As2Te2Se (space group R-3m) was studied in r2SCAN+rVV10, where its electron affinity E_EA of the free-standing monolayer equals 4.06 eV, its layer thickness between outermost atomic planes equals 6.59 angstrom, its single-layer strain on separation from the parent crystal equals -0.3 %, its center-to-center distance between adjacent layers in the bulk equals 9.85 angstrom and its minimum interatomic separation between neighbouring layers equals 3.99 angstrom.
Tl2UO2S2 (space group C2/m) was studied in r2SCAN+rVV10, where its electron affinity E_EA of the free-standing monolayer equals 3.98 eV, its layer thickness between outermost atomic planes equals 4.15 angstrom, its center-to-center distance between adjacent layers in the bulk equals 6.55 angstrom and its minimum interatomic separation between neighbouring layers equals 3.34 angstrom.
Within r2SCAN+rVV10, tetragonal Cu₂Se₄W (space group I4̄2m) is found to have an electron affinity E_EA of the free-standing monolayer of 3.96 eV, a layer thickness between outermost atomic planes of 2.81 angstrom, a single-layer strain on separation from the parent crystal of 0.0 %, a center-to-center distance between adjacent layers in the bulk of 5.40 angstrom and a minimum interatomic separation between neighbouring layers of 3.78 angstrom.
Within r2SCAN+rVV10, PbHfCl6 (space group P-31c) is found to have an electron affinity E_EA of the free-standing monolayer of 3.53 eV, a layer thickness between outermost atomic planes of 2.86 angstrom, a single-layer strain on separation from the parent crystal of 0.0 %, a center-to-center distance between adjacent layers in the bulk of 5.73 angstrom and a minimum interatomic separation between neighbouring layers of 3.55 angstrom.
Within r2SCAN+rVV10, monoclinic AgBiO₂ (space group P2₁/m) is found to have an electron affinity E_EA of the free-standing monolayer of 2.64 eV, a layer thickness between outermost atomic planes of 3.57 angstrom, a center-to-center distance between adjacent layers in the bulk of 5.70 angstrom and a minimum interatomic separation between neighbouring layers of 3.31 angstrom.
Sr3HgBr8 (space group R-3m) was studied in r2SCAN+rVV10, where its electron affinity E_EA of the free-standing monolayer equals 4.90 eV, its layer thickness between outermost atomic planes equals 3.27 angstrom, its single-layer strain on separation from the parent crystal equals -1.2 %, its center-to-center distance between adjacent layers in the bulk equals 6.07 angstrom and its minimum interatomic separation between neighbouring layers equals 3.81 angstrom.
triclinic C₆H₁₈FeHgN₄Sb₂Se₅ (space group P1̄) was studied in r2SCAN+rVV10, where its electron affinity E_EA of the free-standing monolayer equals 2.31 eV, its layer thickness between outermost atomic planes equals 12.89 angstrom, its center-to-center distance between adjacent layers in the bulk equals 11.60 angstrom and its minimum interatomic separation between neighbouring layers equals 2.54 angstrom.